P6/mmm ThIr5(10-10) on P21/c HfO2(10-1); r2SCAN+rVV10 (remark: this method failed a lab check: work of separation); ideal work of separation (W_sep) 2.19 J/m2
La2O3(0001) (P-3m1) grown on BaTiO3(100) (P4mm), coincidence cell 2; r2SCAN+rVV10; ideal work of separation (W_sep) 1.64 J/m2; shortest interfacial contact distance 1.90 Å; dipole potential step across the interface -1.18 eV
ZnS(110) (F-43m) grown on CuInS2(110) (I-42d); r2SCAN+rVV10; ideal work of separation (W_sep) 1.27 J/m2; shortest interfacial contact distance 2.29 Å; dipole potential step across the interface -0.0327 eV
HgIn(11-20) (R-3m) grown on WSi2(001) (I4/mmm); r2SCAN+rVV10; ideal work of separation (W_sep) 1.67 J/m2; shortest interfacial contact distance 2.58 Å; contact potential across the interface -0.620 eV
Ta2O5(100) (C2/c) grown on WSe2(0001) (P63/mmc); r2SCAN+rVV10; ideal work of separation (W_sep) 0.425 J/m2; shortest interfacial contact distance 3.08 Å; dipole potential step across the interface 0.272 eV
In(110) (I4/mmm) grown on TbMg(100) (Pm-3m); r2SCAN+rVV10; ideal work of separation (W_sep) 2.29 J/m2; shortest interfacial contact distance 3.08 Å; contact potential across the interface 1.19 eV
Al(110) (Fm-3m) grown on Li2Se(110) (Fm-3m), coincidence cell 3; r2SCAN+rVV10 (remark: this method failed a lab check: work of separation); ideal work of separation (W_sep) 0.527 J/m2
Cmcm Sr3Sn2O7(100) on Fm-3m LaN(100); r2SCAN+rVV10; ideal work of separation (W_sep) 0.713 J/m2; shortest interfacial contact distance 2.52 Å; dipole potential step across the interface -0.765 eV
MgWO4(010) (P2/c) grown on P(010) (Cmce); r2SCAN+rVV10; ideal work of separation (W_sep) 0.346 J/m2; shortest interfacial contact distance 3.02 Å; dipole potential step across the interface -0.0728 eV
TiTc(111) (Pm-3m) grown on Ba4As2O(001) (I4/mmm); r2SCAN+rVV10 (remark: this method failed a lab check: work of separation); ideal work of separation (W_sep) 1.65 J/m2
Pmmn Ag3Sn(001) on Ccce AuSn4(001); r2SCAN+rVV10; ideal work of separation (W_sep) 1.10 J/m2; shortest interfacial contact distance 2.78 Å; contact potential across the interface 0.156 eV
P42/mbc PdSe(001) on P-4m2 InGaP2(100) [zincblende (110)]; r2SCAN+rVV10; ideal work of separation (W_sep) 1.09 J/m2; shortest interfacial contact distance 2.30 Å; dipole potential step across the interface 0.318 eV
AlF3(10-14) (R-3c) grown on PbZrO3(100) (Pbam); r2SCAN+rVV10; ideal work of separation (W_sep) 0.974 J/m2; shortest interfacial contact distance 1.83 Å; dipole potential step across the interface 2.12 eV
Fm-3m YP(100) on Fm-3m TaN(100); r2SCAN+rVV10; ideal work of separation (W_sep) 1.46 J/m2; shortest interfacial contact distance 2.42 Å; contact potential across the interface 0.929 eV
HfTe2(0001) (P-3m1) grown on Co(0001) (P63/mmc); r2SCAN+rVV10; ideal work of separation (W_sep) 1.21 J/m2; shortest interfacial contact distance 2.50 Å; contact potential across the interface -0.362 eV
Pm-3m ScPt3(100) on Cmc21 Bi2GeO5(100), fit 2; r2SCAN+rVV10 (remark: this method failed a lab check: work of separation); ideal work of separation (W_sep) 2.84 J/m2
RuO2(100) (P42/mnm) grown on ZnS(110) (F-43m); r2SCAN+rVV10 (remark: this method failed a lab check: work of separation); ideal work of separation (W_sep) 0.621 J/m2
SnF3(100) (Fm-3m) grown on DyNiSb(100) (F-43m); r2SCAN+rVV10; ideal work of separation (W_sep) 1.03 J/m2; shortest interfacial contact distance 2.24 Å; dipole potential step across the interface 0.943 eV
Ir2P(100) (Fm-3m) grown on SrRuO3(010) (Pnma); r2SCAN+rVV10; ideal work of separation (W_sep) 3.21 J/m2; shortest interfacial contact distance 2.05 Å; contact potential across the interface 0.398 eV
Pm-3m Ni3Si(110) on I-42d CuBS2(101); r2SCAN+rVV10 (remark: this method failed a lab check: work of separation); ideal work of separation (W_sep) 2.56 J/m2
TiN(001) deposited on Ta2O5(110); r2SCAN+rVV10 (remark: this method failed a lab check: a work of adhesion's change between two substrates); separation work 1.28 J/m2; Wad (capped at 2γ_metal) 1.28 J/m2; angle of contact 106 deg
Ni2B(101) (I4/mcm) grown on LuNbO4(110) (C2/c), coincidence cell 2; r2SCAN+rVV10 (remark: this method failed a lab check: work of separation); ideal work of separation (W_sep) 1.34 J/m2
Sr2Si(100) (Pnma) grown on CuGaS2(103) (I-42d); r2SCAN+rVV10; ideal work of separation (W_sep) 1.48 J/m2; shortest interfacial contact distance 2.22 Å; dipole potential step across the interface -3.09 eV
La2Si2O7(011) (P21/c) grown on Ge(110) (Fd-3m); r2SCAN+rVV10; ideal work of separation (W_sep) 0.605 J/m2; shortest interfacial contact distance 1.91 Å; dipole potential step across the interface -0.933 eV